- Pr3AsS5Cl2 (Cc): r2SCAN Pr-projected ⟨ω_ph⟩ 108 1/cm, As-projected ⟨ω_ph⟩ 178 1/cm, S-projected ⟨ω_ph⟩ 233 1/cm, Cl-projected ⟨ω_ph⟩ 146 1/cm
- WMoTe3Se (P-6m2, No. 187), at T = 300 K: r²SCAN+rVV10 percentage ratio of third-order to harmonic forces under classical thermal sampling 13, Γ_4ph as a percentage of Γ_total for heat-carrying phonons 3, percentage of κ_lat carried by phonon coherences 0.00
- Ag2MgP2S6 (C2/c, No. 15): r²SCAN and r²SCAN+rVV10 low-frequency dielectric constant 10
- Cu2CdGeTeS3 (Cm): r2SCAN frequency of the strongest IR mode 329 1/cm, IR intensity of the most intense mode 331 km/mol, total IR intensity 1714 km/mol, ω_LO,max 365 1/cm
- Zn2GaCr3Se8 (R-3m): r2SCAN (remark: without LO-TO splitting) ω_max(Γ) 293 1/cm
- Sr3Ge2N2 (P2_1/m, No. 11): r²SCAN + SOC (remark: The undoped crystal's own electrons and holes change the coefficient by 10 μV/K or more up to 10²¹ per cm³ at 300 K, up to 10²¹ at 600 K and up to 10²¹ at 900 K, and the second set's often at heavier doping and lower temperature too. Those values, of which some even have their sign reversed, hang on the overlap, and on giving electrons and holes the same relaxation time. r2SCAN can close a real gap. HSE06 gives these bands no gap) intrinsic Seebeck coefficient at 300 K -3 uV/K, intrinsic Seebeck coefficient at 600 K -7 uV/K, intrinsic Seebeck coefficient at 900 K -11 uV/K
- PtSnSe4 (P2/m, No. 10), conduction electrons: r²SCAN + SOC (remark: The undoped crystal's own electrons and holes change the coefficient by 10 μV/K or more up to 10¹⁸ per cm³ at 600 K and up to 10¹⁹ at 900 K, and the second set's often at heavier doping and lower temperature too. Those values hang on the gap, and on giving electrons and holes the same relaxation time. r2SCAN usually makes a gap too narrow. HSE06 gives these bands a gap of 0.86 eV) thermopower at 600 K for a doping level of 1e+18 cm⁻³ -332 uV/K, thermopower at 600 K for a doping level of 1e+19 cm⁻³ -497 uV/K, thermopower at 600 K for a doping level of 1e+20 cm⁻³ -310 uV/K, thermopower at 600 K for a doping level of 1e+21 cm⁻³ -128 uV/K
- K2CoSe2 (Ibam): r²SCAN+rVV10 Co–Se nearest-neighbor distance 2.44 Å, K–Se nearest-neighbor distance 3.29 Å
- Sr2Sn3O8 (P63mc): r2SCAN (remark: signs depend on the cell's orientation) electronic contribution to the Pockels coefficient r33 0.78 pm/V, electronic contribution to the Pockels coefficient r51 -0.15 pm/V, electronic contribution to the Pockels coefficient r13 -0.12 pm/V
- CaSn4Te5 (Immm), at 300 K: r²SCAN+rVV10 median heat-carrier MFP 3.1 nm, median v_g of heat-carrying phonons 1.4 km/s, median lifetime of heat-carrying phonons 1.9 ps
- In7AlP8 (F-43m), holes: HSE06 + SOC thermopower at 300 K for a doping level of 1e+18 cm⁻³ 522 uV/K, thermopower at 300 K for a doping level of 1e+19 cm⁻³ 328 uV/K, thermopower at 300 K for a doping level of 1e+20 cm⁻³ 158 uV/K, thermopower at 300 K for a doping level of 1e+21 cm⁻³ 48 uV/K
- RbYTe2 (P6_3/mmc, No. 194), conduction electrons: r²SCAN + SOC maximum S²σ/τ at 300 K 13 ×10¹⁰ W/(m K² s), maximum S²σ/τ at 600 K 35 ×10¹⁰ W/(m K² s), maximum S²σ/τ at 900 K 61 ×10¹⁰ W/(m K² s)
- BaAg6O4 (Pnna): r2SCAN rms vibrational amplitude of O in the a direction at 298 K 0.150 Å, root-mean-square displacement of oxygen atoms along b at 298 K 0.141 Å, rms thermal displacement of O atoms parallel to c at 298 K 0.141 Å
- BaIrP (P2_13, No. 198), hole transport: r²SCAN + SOC (remark: The undoped crystal's own electrons and holes change the coefficient by 10 μV/K or more up to 10²¹ per cm³ at 300 K, up to 10²¹ at 600 K and up to 10²¹ at 900 K, and the second set's often at heavier doping and lower temperature too. Those values, of which some even have their sign reversed, hang on the overlap, and on giving electrons and holes the same relaxation time. r2SCAN can close a real gap. HSE06 gives these bands no gap) thermopower at 300 K for a doping level of 1e+18 cm⁻³ -1 uV/K, thermopower at 300 K for a doping level of 1e+19 cm⁻³ -1 uV/K, thermopower at 300 K for a doping level of 1e+20 cm⁻³ -1 uV/K, thermopower at 300 K for a doping level of 1e+21 cm⁻³ 2 uV/K
- AlTaO4 (P21/c): r2SCAN rms vibrational amplitude of Al in the a direction at 298 K 0.061 Å, root-mean-square displacement of aluminum atoms along b at 298 K 0.070 Å, rms thermal displacement of Al atoms parallel to c at 298 K 0.070 Å, rms vibrational amplitude of Ta in the a direction at 298 K 0.059 Å, root-mean-square displacement of tantalum atoms along b at 298 K 0.063 Å, rms thermal displacement of Ta atoms parallel to c at 298 K 0.064 Å
- NdTeF (P4/nmm): r2SCAN Nd RMS displacement per axis at 0 K 0.035 Å, Te RMS displacement per axis at 0 K 0.037 Å, F RMS displacement per axis at 0 K 0.066 Å